Computed values

crystal, space group, system, method, average surface energy [J/m^2], mean surface stress (f_xx + f_yy)/2 (tension positive) [N/m]
Nd3CuSnS7, P63, "(0001) surface, ending in half a plane of S over S and, on the other side, ending in half a plane of S over Cu", DFT (r2SCAN), 0.72, 0.7
LaTiNbIr2, I-4m2, "(101) surface, ending in half a plane of La over Ti and, on the other side, ending in half a plane of La over Nb", DFT (r2SCAN), 1.91, 2.3